DFT results

Ba2BiInS5 (No. 36) was studied in LAK, where its calculated smallest direct gap equals 2.630 eV.
Cs2InBiI6 (Fm-3m) (+1.5% biaxial strain in the (111) plane) was studied in HLE16, where its calculated smallest direct gap equals 1.292 eV.
Mg4Zn3O7 (No. 166) was studied in HSEsol, where its calculated smallest direct gap equals 4.154 eV.
C4Br4S3 (No. 2) (3 GPa) was studied in DD-r²SCANH, where its calculated smallest direct gap equals 2.999 eV.
ZnO2 (No. 205) was studied in DFT-HSE06, where its calculated smallest direct gap equals 4.579 eV.
PbZnTe2 (No. 122) was studied in GW (G0W0@r²SCAN), where its calculated smallest direct gap equals 1.684 eV.
TlYbS2 (No. 194) was studied in MS2 (remark: 4f levels left out), where its calculated smallest direct gap equals 2.501 eV.
Na3Cl2Br (No. 164) was studied in GW (G0W0@PBE), where its calculated smallest direct gap equals 7.053 eV.
SrTa4O11 (P6322) (+2% uniaxial strain along [1-100], other dimensions held) was studied in DFT-r2SCAN, where its calculated smallest direct gap equals 4.072 eV.
Within DFT (LDA), KLiSe (No. 129) is found to have a calculated smallest direct gap of 2.384 eV.
InGaAs2 (P3m1) was studied in DFT-HSE06, where its calculated smallest direct gap equals 0.411 eV. As measured, Ga0.5In0.5As (alloy, F-43m) has a band gap of 0.72 eV (polycrystal, 300 K, direct, n = 5e16 to 2.5e18 cm-3, photoconductivity).
TaCoSi (No. 216) (lattice parameters set to WCoSi values) was studied in DFT (LDA), where its calculated smallest direct gap equals 1.563 eV.
Li2TeS4 (No. 121) was studied in DFT (LDA), where its calculated smallest direct gap equals 1.200 eV.
titanite-type CaGe2O5 (C2/c) (-2.4% biaxial strain in the (100) plane) was studied in DFT-r2SCAN, where its calculated smallest direct gap equals 3.880 eV.
Hf2RuNiBi2 (No. 122) was studied in DFT-PBEsol, where its calculated smallest direct gap equals 0.500 eV.
ordered Cd0.5Hg0.5S (No. 160) (+1.5% biaxial strain in (10-10), no Poisson relaxation) was studied in ωB97X, where its calculated smallest direct gap equals 5.339 eV.